Computed values

ωB97M-V//ωB97X-D3(BJ) gives gas-phase WCl(OH) fragmentation yielding WCl and OH (remark: not checked against measurements; a ground state's spin is unsure) a bond dissociation energy at 0 K of 5.29 eV.
PBE0-D3(BJ)//ωB97X-D3(BJ) gives the gas-phase dissociation GaMe(OiPr) → Ga(OiPr) + CH3 (remark: not checked against measurements) a bond dissociation energy at 0 K of 0.93 eV.
r²SCAN-D4//ωB97X-D3(BJ) gives the gas-phase bond fission of Nb(O)H₂ yielding Nb(O)H + H (remark: not checked against measurements) a bond dissociation energy at 0 K of 2.85 eV.
B2GP-PLYP-D3(BJ)//ωB97X-D3(BJ) gives the gas-phase dissociation AsH2Me → AsHMe + H (remark: not checked against measurements) a bond dissociation energy at 0 K of 3.00 eV.
r²SCAN-D4//ωB97X-D3(BJ) predicts that the gas-phase dissociation As(SiMe3)Cl2 → As(SiMe3)Cl + Cl (remark: not checked against measurements) has a bond dissociation energy at 0 K of 3.24 eV.
ωB97M-V//ωB97X-D3(BJ) gives gas-phase RuBr₂(CO)₄ fragmentation yielding RuBr₂(CO)₃ and CO (remark: not checked against measurements) a bond dissociation energy at 0 K of 1.27 eV.
B2GP-PLYP-D3(BJ)//ωB97X-D3(BJ) predicts that the gas-phase dissociation W(NMe2) → W + NMe2 (remark: not checked against measurements; includes a large, rough spin-orbit shift; a ground state's spin is unsure) has a bond dissociation energy at 0 K of 3.76 eV.
B2GP-PLYP-D3(BJ)//ωB97X-D3(BJ) predicts that the gas-phase dissociation SiHMeCl → SiHMe + Cl (remark: not checked against measurements) has a bond dissociation energy at 0 K of 3.78 eV.
ωB97M-V//ωB97X-D3(BJ) gives gas-phase WF(NH₂) fragmentation yielding WF and NH₂ (remark: not checked against measurements; a ground state's spin is unsure) a bond dissociation energy at 0 K of 4.64 eV.
r²SCAN-D4//ωB97X-D3(BJ) gives the gas-phase dissociation GeMe3(OiPr) → GeMe2(OiPr) + CH3 (remark: not checked against measurements) a bond dissociation energy at 0 K of 3.11 eV.
r²SCAN-D4//ωB97X-D3(BJ) predicts that the gas-phase bond fission of CrOCl₃ yielding CrOCl₂ + Cl (remark: not checked against measurements) has a bond dissociation energy at 0 K of 2.74 eV.
CCSD(T)//ωB97X-D3(BJ) predicts that the gas-phase dissociation InH(NMe3) → InH + NMe3 (remark: not checked against measurements) has a bond dissociation energy at 0 K of 0.56 eV.
CCSD(T)//ωB97X-D3(BJ) gives the gas-phase dissociation ZrMeCl3 → ZrCl3 + CH3 (remark: not checked against measurements) a bond dissociation energy at 0 K of 3.00 eV.
B2GP-PLYP-D3(BJ)//ωB97X-D3(BJ) predicts that the gas-phase dissociation Mo(EtCp)(NO) → Mo(EtCp) + NO (remark: not checked against measurements; a ground state's spin is unsure; spin-contaminated) has a bond dissociation energy at 0 K of 3.38 eV.
r²SCAN-D4//ωB97X-D3(BJ) predicts that the gas-phase dissociation ZnEt(NEtMe) → ZnEt + NEtMe (remark: not checked against measurements) has a bond dissociation energy at 0 K of 2.75 eV.
ωB97M-V//ωB97X-D3(BJ) gives the gas-phase bond fission of GaHBr₂ yielding GaBr₂ + H (remark: not checked against measurements) a bond dissociation energy at 0 K of 3.16 eV.
B2GP-PLYP-D3(BJ)//ωB97X-D3(BJ) predicts that the gas-phase dissociation AlF3(PMe3) → AlF2(PMe3) + F (remark: not checked against measurements) has a bond dissociation energy at 0 K of 7.08 eV.
PBE0-D3(BJ)//ωB97X-D3(BJ) predicts that the gas-phase dissociation CHF2CH2 → C2H3F + F (parent molecule: 2,2-difluoroethyl radical) (remark: not checked against measurements) has a bond dissociation energy at 0 K of 2.37 eV.
PBE0-D3(BJ)//ωB97X-D3(BJ) gives the gas-phase dissociation MoCl(PMe3) → MoCl + PMe3 (remark: not checked against measurements) a bond dissociation energy at 0 K of 1.75 eV.
r²SCAN-D4//ωB97X-D3(BJ) gives the gas-phase dissociation ZrCl3(OtBu) → ZrCl2(OtBu) + Cl (remark: not checked against measurements) a bond dissociation energy at 0 K of 5.05 eV.
ωB97M-V//ωB97X-D3(BJ) gives the gas-phase dissociation CdF → Cd + F (remark: not checked against measurements) a bond dissociation energy at 0 K of 2.59 eV.
B2GP-PLYP-D3(BJ)//ωB97X-D3(BJ) predicts that the gas-phase dissociation Ge(NH2)4 → Ge(NH2)3 + NH2 (remark: not checked against measurements) has a bond dissociation energy at 0 K of 3.76 eV.
B2GP-PLYP-D3(BJ)//ωB97X-D3(BJ) predicts that the gas-phase dissociation IrHF → IrF + H (remark: not checked against measurements; includes a large, rough spin-orbit shift; a ground state's spin is unsure) has a bond dissociation energy at 0 K of 2.82 eV.
r²SCAN-D4//ωB97X-D3(BJ) predicts that the gas-phase bond fission of Hf(CF₃)Cl₃ yielding Hf(CF₃)Cl₂ + Cl (remark: not checked against measurements) has a bond dissociation energy at 0 K of 5.43 eV.
CCSD(T)//ωB97X-D3(BJ) predicts that gas-phase Ru(CO)₂(N₂) fragmentation yielding Ru(CO)(N₂) and CO (remark: not checked against measurements) has a bond dissociation energy at 0 K of 1.92 eV.
B2GP-PLYP-D3(BJ)//ωB97X-D3(BJ) gives the gas-phase dissociation OMCTS → C7H21O4Si4 (SMILES C[Si]1O[Si](C)(C)O[Si](C)(C)O[Si](C)(C)O1) + CH3 (parent molecule: octamethylcyclotetrasiloxane) (remark: not checked against measurements) a bond dissociation energy at 0 K of 4.02 eV.
PBE0-D3(BJ)//ωB97X-D3(BJ) predicts that gas-phase Al(NCO)₂ fragmentation yielding Al(NCO) and NCO (remark: not checked against measurements) has a bond dissociation energy at 0 K of 3.32 eV.
r²SCAN-D4//ωB97X-D3(BJ) gives the gas-phase dissociation TaF5(NCMe) → TaF5 + MeCN (NCMe: acetonitrile) (remark: not checked against measurements) a bond dissociation energy at 0 K of 0.96 eV.
B2GP-PLYP-D3(BJ)//ωB97X-D3(BJ) gives gas-phase MnI(CO)₃ fragmentation yielding MnI(CO)₂ and CO (remark: not checked against measurements; a ground state's spin is unsure; spin-contaminated) a bond dissociation energy at 0 K of 1.73 eV.
CCSD(T)//ωB97X-D3(BJ) predicts that the gas-phase dissociation ZrHF3 → ZrF3 + H (remark: not checked against measurements) has a bond dissociation energy at 0 K of 3.15 eV.
PBE0-D3(BJ)//ωB97X-D3(BJ) predicts that the gas-phase dissociation Hf(OMe)4(CO) → Hf(OMe)3(CO) + OCH3 (remark: not checked against measurements) has a bond dissociation energy at 0 K of 4.09 eV.
B2GP-PLYP-D3(BJ)//ωB97X-D3(BJ) gives gas-phase VO(NH₂) fragmentation yielding VO and NH₂ (remark: not checked against measurements) a bond dissociation energy at 0 K of 3.29 eV.